{"formula": "interstitial oxygen in amorphous InGaZnO4", "case": "at a site where it rests at charge 0 as a peroxide ion, with O bonded to Ga at 2.00 Å, Zn at 2.28 Å, and O bonded to Ga at 1.93 Å, Zn at 2.14 Å, In at 2.43 Å", "xc": "DD-PBE0", "remark": "a learned potential made the glass; not checked against measurements, and a related check on crystals missed; a single hole may be bound too weakly; one site in one model; includes a lasting rearrangement of the glass; a lower form of another sort isn't counted", "effective correlation energy U [eV]": -1.39}
{"formula": "Si", "sg": "#227", "case": "ordered alloy with As substituting for 1 of 16 Si atoms, cell formula Si15As, SG F-43m, charge 0, shear plane (111), shear direction [11-2], other σij = 0", "xc": "r2SCAN meta-GGA", "strain energy (at 21% shear strain) [meV/atom]": 91.0, "strain energy (at 24.5% shear strain) [meV/atom]": 123.3, "strain energy (at 28% shear strain) [meV/atom]": 158.8, "strain energy (at 31.5% shear strain) [meV/atom]": 196.4, "strain energy (at 35% shear strain) [meV/atom]": 235.5, "strain energy (at 36.7% shear strain) [meV/atom]": 254.6}
{"formula": "an adlayer of atomic Si on Si-terminated Mo3Si(110)", "case": "1.35 nm² cell", "xc": "optB88-vdW//rev-vdW-DF2", "remark": "not checked against measurements", "mean formation energy per adsorbate (0.7 per nm², against SiH4(g) and H2(g)) [eV]": -0.39, "mean formation energy per adsorbate (3.0 per nm², against SiH4(g) and H2(g)) [eV]": -0.37, "mean formation energy per adsorbate (5.9 per nm², against SiH4(g) and H2(g)) [eV]": -0.33, "mean formation energy per adsorbate (8.9 per nm², against SiH4(g) and H2(g)) [eV]": -0.22, "mean formation energy per adsorbate (11.8 per nm², against SiH4(g) and H2(g)) [eV]": -0.14, "mean formation energy per adsorbate (14.8 per nm², against SiH4(g) and H2(g)) [eV]": -0.07}
{"formula": "gas-phase protolysis Mo(CH2CHCH2)Cp(CO)2 + N2H4 → Mo(NH2NH)Cp(CO)2 + CH3CHCH2", "xc": "ωB97M-V//ωB97X-D3(BJ)", "remark": "this method missed its lab check on activation energies", "activation enthalpy at 298 K (from separated reactants, singlet path) [kJ/mol]": 113.8}
{"formula": "amorphous InGaZnO_x (In/Ga/Zn molar ratio 1/3/6)", "case": "O atom (bonded to 4 Zn; 3.62 Å from the defect) at an O vacancy (charge +2; the missing O was bonded to 1 Ga and 3 Zn; nearest metals Zn at 1.9 Å, Zn at 2.4 Å, Ga at 2.8 Å, Zn at 3.0 Å and Zn at 3.1 Å)", "xc": "LAK on r2SCAN geometries", "remark": "such values missed their lab check; a learned potential made the glass", "quadrupole coupling C_Q of ¹⁷O [MHz]": 2.17}
{"formula": "α-quartz SiO2", "sg": "P3221", "case": "Al on Si's site next to interstitial Cu, charge -1, spin 1/2, about C2 symmetry, nucleus: O with 2 Si at 1.59 to 1.65 Å, 3.54 Å from the atom with the most spin, mean of 2 alike", "xc": "HSE06 hybrid DFT", "remark": "this charge is never the stable one", "principal ¹⁷O hyperfine value (smallest in size) [MHz]": -9.55, "principal ¹⁷O hyperfine value (middle in size) [MHz]": -9.69, "principal ¹⁷O hyperfine value (largest in size) [MHz]": -15.3, "core-polarization part of the isotropic ¹⁷O hyperfine coupling [MHz]": 1.09}
{"formula": "HfSi", "sg": "#62", "case": "V_Si defect", "xc": "r2SCAN meta-GGA", "remark": "this method missed its lab check on diffusion in compounds", "migration barrier (along a) [eV]": 3.58, "activation energy of diffusion, formation plus migration (along a, stoichiometric crystal at 300 °C) [eV]": 5.84, "migration barrier (along b) [eV]": 0.96, "activation energy of diffusion, formation plus migration (along b, stoichiometric crystal at 300 °C) [eV]": 3.22, "migration barrier (along c) [eV]": 3.58, "activation energy of diffusion, formation plus migration (along c, stoichiometric crystal at 300 °C) [eV]": 5.84}
{"formula": "the gas-phase ion-pair formation e⁻ + Cu(acac)(SMe2) → Cu(SMe2)⁺ + acac⁻ + e⁻", "case": "acac: acetylacetonato", "xc": "r2SCAN-D4//ωB97X-D3(BJ)", "remark": "not checked against measurements", "thermochemical threshold energy at 0 K [eV]": 7.39}
{"formula": "bare molybdenum(110)", "case": "reaction Mo(NtBu)2(NMe2)2 → Mo(NtBu)2(NMe2)* + NMe2* (Mo(NtBu)2(NMe2)2 = bis(tert-butylimido)bis(dimethylamido)molybdenum) at a full inhibitor layer of pyridine (bound by pyridine → C5H4N* + ½ H2; 4.6 per nm²), less one molecule per cell,, 1.54 nm² slab cell, gas phase at 10 Pa", "xc": "transition-state theory on optB88-vdW//r2SCAN+rVV10", "remark": "not checked against measurements; from a constrained structure, not a true saddle; its electronic state is in doubt; the top may be a constrained point on the way into the layer; with estimated vibrations", "Arrhenius activation energy of the reaction from the adsorbed state (250 °C) [eV]": 2.26, "log10 of the rate constant of the reaction from the adsorbed state in s⁻¹ (250 °C)": -12.2}
{"formula": "Ti-site-substituted SrTiO3 in the perovskite structure (1 Zr per 4 f.u.)", "case": "fully strained (001) epi film on SrRuO3, SG P1, pc axes a ≤ b", "xc": "GGA-PBEsol", "remark": "not checked against measurements; functionals give different space groups; for one orientation of the dopants; the cell is polar, so this may be a frozen ferroelectric's response; omits the quantum motion that keeps real SrTiO3 non-polar; includes local shifts around the defects", "ionic polarization from formal charges [μC/cm²]": 11.3}
{"formula": "amorphous InGaZnO_x (In/Ga/Zn molar ratio 2/1/2)", "case": "O atom (bonded to 1 In, 2 Ga and 1 Zn; to 1 In and 2 Ga without the defect; 2.87 Å from the defect) at interstitial H (charge +1; as a hydroxyl; nearest metals Ga at 2.3 Å, Ga at 2.5 Å, Zn at 2.7 Å, Ga at 3.3 Å and In at 3.3 Å)", "xc": "HSE06 on r2SCAN geometries", "remark": "such values missed their lab check; a learned potential made the glass; includes a lasting rearrangement of the glass", "quadrupole coupling C_Q of ¹⁷O [MHz]": 3.02}
{"formula": "the gas-phase ligand exchange MoO2Cl2 + Al(N(CH3)2)3 → MoO2(N(CH3)2)Cl + Al(N(CH3)2)2Cl", "xc": "ωB97X-D3(BJ)", "transition-state entropy at 298 K and 1 bar (relative to the separated reactants, singlet path, step 1 of 2) [J/(mol K)]": -210.4, "zero-point contribution to the transition-state enthalpy (relative to the separated reactants, singlet path, step 1 of 2) [kJ/mol]": 10.4}
{"formula": "gas-phase dissociation GeH3(NMe2) → GeH2(NMe2) + H", "xc": "PBE0-D3(BJ)//ωB97X-D3(BJ)", "remark": "not checked against measurements", "bond dissociation energy at 0 K [eV]": 3.19}
{"formula": "the reaction MoO2Cl2* → MoO2Cl* + Cl* on Si-terminated hexagonal MoSi2(10-11)", "xc": "harmonic transition-state theory on r2SCAN+rVV10//rev-vdW-DF2", "remark": "the same calculation in rev-vdW-DF2 missed its lab check on barriers", "log10 of the forward rate constant in s⁻¹ (200 °C)": 10.8, "log10 of the forward rate constant in s⁻¹ (300 °C)": 11.1, "log10 of the forward rate constant in s⁻¹ (400 °C)": 11.3, "log10 of the backward rate constant in s⁻¹ (300 °C, per site at unit coverages)": 6.7, "log10 of the reaction probability per collision from the gas (300 °C)": 0.0}
{"formula": "monoclinic (P21/c) Hf0.5Zr0.5O2 with Ca on 3.12% of the cation sites and compensating vacancies on 1.56% of the O sites", "case": "clamped to the polar phase's (001) plane at -1% biaxial strain, in its own lowest orientation, one quasi-random Zr16Hf15CaO63 cell", "xc": "r2SCAN meta-GGA", "remark": "not checked against measurements", "shortest edge of the pseudocubic cell [Å]": 5.005, "middle edge of the pseudocubic cell [Å]": 5.216, "longest edge of the pseudocubic cell [Å]": 5.351}
{"formula": "V_O–Cl complex near the a-Al2O3/bixbyite In2O3(001) interface", "case": "4.7 Å past interface 1 into the bixbyite In2O3", "xc": "HISS", "remark": "one site in one model; shallow levels aren't counted", "stable charge across the gap of bixbyite In2O3 [e]": 1}
{"formula": "adsorbed tin cluster of 5 atoms on clean TiN(100)", "case": "lowest-energy structure found, unreacted with the surface", "xc": "r2SCAN+rVV10", "remark": "this method missed its lab check; a larger cell may hold a lower, longer shape", "binding energy per atom against isolated adatoms (positive if bound) [eV]": 0.19, "energy to detach one atom as an isolated adatom [eV]": 0.12, "binding energy per atom against free atoms (positive if bound) [eV]": 3.20, "energy to split into adsorbed clusters of 3 and 2 atoms [eV]": -0.03}
{"formula": "amorphous In-Zn oxide (In:Zn = 1:3)", "case": "Zn atom (neighbours O at 1.82, 1.84 and 1.96 Å; nearest metal Zn at 2.68 Å; 2.73 Å from the defect) at an O vacancy (charge +2; the missing O was bonded to 1 In and 3 Zn; nearest metals In at 2.1 Å, Zn at 2.3 Å, Zn at 2.7 Å, Zn at 3.1 Å and Zn at 3.2 Å)", "xc": "HSE06 ΔSCF on r2SCAN geometries", "remark": "not checked against measurements; a learned potential made the glass; without the cell's charged background, about 0.2 eV higher per unit of positive charge", "core-level Zn 2p binding-energy shift (relative to its element's mean in the defect-free film) [eV]": 0.65}
{"formula": "SiH2(NHtBu)2 adsorbed on amorphous Al2O3 with 7.2 F per nm²", "case": "molecular adsorption, coverage 0.45 nm⁻²", "xc": "HSE06-D3//r2SCAN+rVV10", "remark": "not checked against measurements; one small patch, and a learned potential made the glass; the surface is metastable, as it has a lower form; a bond of the surface opens", "adsorption energy (negative if bound) [eV]": -2.08}
{"formula": "wurtzite AlN", "case": "Hf_Al–N_i center, charge -2, Cs symmetry, local vibrational mode: the highest of 3", "xc": "PBEsol at r2SCAN's lattice", "harmonic wavenumber (72-site cell, one k-point) [cm-1]": 1044}
{"formula": "the reaction CH3CCHCCH2* → CH3CCHCCH* + H* on Al/Co-terminated CoAl(110)", "xc": "harmonic transition-state theory on optB88-vdW//rev-vdW-DF2", "remark": "the same calculation in rev-vdW-DF2 missed its lab check on barriers", "log10 of the forward rate constant in s⁻¹ (200 °C)": 11.3, "log10 of the forward rate constant in s⁻¹ (300 °C)": 11.7, "log10 of the forward rate constant in s⁻¹ (400 °C)": 11.9, "log10 of the backward rate constant in s⁻¹ (300 °C, per site at unit coverages)": 5.0}
{"formula": "hydroxylated m-HfO2(-111) with 2.3 terminal and 2.3 bridging OH groups per nm²", "case": "band of the bend of OH bonded to two Hf (the 4th highest in wavenumber of 4 such; one mode per cell) at the reacting site after the step O-H* + Hf(OMe)4 → O-Hf(OMe)3* + MeOH, cell covering 1.3 square nanometres", "xc": "GGA-PBEsol", "remark": "such values missed their lab check in r2SCAN+rVV10; the product may have lower forms", "harmonic wavenumber [cm-1]": 818}
{"formula": "beta-Si3N4", "sg": "P63/m", "case": "Ir on Si's site, net spin 0 μB at charge +1 and 1 μB at charge 0", "xc": "DD-r2SCAN", "remark": "such values missed their lab check", "relaxation energy (charge +1, from the geometry of charge 0) [eV]": 0.77, "Huang Rhys factor (charge +1, from the geometry of charge 0)": 16, "effective phonon energy (charge +1, along the +1/0 configuration coordinate) [meV]": 38, "relaxation energy (charge 0, from the geometry of charge +1) [eV]": 0.82, "Huang Rhys factor (charge 0, from the geometry of charge +1)": 17, "effective phonon energy (charge 0, along the +1/0 configuration coordinate) [meV]": 40}
{"formula": "reaction Ti(cyclo[CCHCHCHCH])(N(CH3)2)3* → Ti(N(CH3)2)3* + cyclo[CCHCHCHCH]* on Al-terminated γ-TiAl(110)", "xc": "rev-vdW-DF2", "remark": "this method puts whole depositions too far uphill", "reaction energy (each species adsorbed separately) [eV]": -0.61}